DFT results

According to VASP (PBEsol), zinc-doped AlAs containing 40 mol% AlSb, with a dopant concentration of 10^19.1 cm⁻³, after growth in 10^−3 bar of hydrogen at 520 °C and anion share 0.5 followed by annealing at 350 °C has a common logarithm of the number of holes per cubic centimeter of 19.10, an acceptor level E_A of 0.0529 eV and a thermodynamic supersaturation of -0.0942 eV.